Computed values

With GGA-PBEsol, we obtain for Li2VNbO6 in R3, no. 146 (constrained to the Li2TaNbO6 lattice) (remark: doubtful) an effective mass of electrons of 1.91 mₑ. With PBEsol+D3(BJ), we obtain for Al2SeS in Cm, no. 8 an effective mass of electrons of 0.42 mₑ. Calculations on TiSi3O8 in P3m1, no. 156 with r²SCAN (remark: doubtful) yield an effective mass of electrons of 4.90 mₑ. With PBE+rVV10L, we obtain for YGaInN3 in P3m1, no. 156 an effective mass of electrons of 0.14 mₑ. Calculations on InScO3 in R3 with GGA-PBE yield an effective mass of electrons of 0.42 mₑ. With LDA, we obtain for Ga4P2AsSb in P-42m (remark: doubtful: the gap is so narrow that the bands may be inverted) an effective mass of electrons of 0.04 mₑ. Calculations on HfZr3O8 in R-3m, no. 166 with PW91 yield an effective mass of electrons of 0.85 mₑ. Calculations on Zn4Te3S in Cm, no. 8 with AM05 yield an effective mass of electrons of 0.12 mₑ. Calculations on MgZnSi2Sb4 in I-4, no. 82 with GGA-PBEsol (remark: doubtful) yield an effective mass of electrons of 0.15 mₑ. Calculations on Sn3SiC4 in P-43m (+0.8% biaxial strain in the (001) plane) with LAK yield an effective mass of electrons of 0.50 mₑ. With GGA-PBEsol, we obtain for an isolated sheet of Hf2ZrTi2S10 (+0.5% in-plane uniaxial strain perpendicular to the shortest lattice vector) (remark: doubtful) an effective mass of electrons of 0.48 mₑ. With WC, we obtain for RbLaAu4O8 in I-4, no. 82 (remark: doubtful: the k-points may have missed a band edge, or a crossing of bands) an effective mass of electrons of 1.38 mₑ. With LDA, we obtain for 4H-silicon carbide (-3.6% (0001) biaxial strain, out-of-plane dimension fixed) an effective mass of electrons of 0.35 mₑ. In experiments on unstrained SiC (4H, P63mc), the electron mass is 0.36 m_e (conductivity). With GGA-PBEsol, we obtain for K2ScCuI6 in Fm-3m, no. 225 an effective mass of electrons of 0.51 mₑ. Calculations on W4Se7S in Cm, no. 8 with GGA-PBE (remark: doubtful) yield an effective mass of electrons of 0.46 mₑ. Calculations on β-silicon tetrabromide (+1.5% (100) biaxial strain, out-of-plane dimension fixed) with r²SCAN+D3(BJ) yield an effective mass of electrons of 0.74 mₑ.